Simulation summary

The (110) surface of C15 ScIr2 [Fd-3m] (ending in ScIr over Ir and, on the other side, ending in Ir over ScIr) was studied in r2SCAN, where its average surface energy equals 2.27 J m⁻² and its isotropic part of the mean tensile surface stress equals 2.3 N/m.